Simulation summary

When Sc3InYN5 (scandium indium yttrium nitride) in Imm2, #44 is calculated with PET-OMAD-S (machine-learned potential), the bulk modulus is 185 GPa.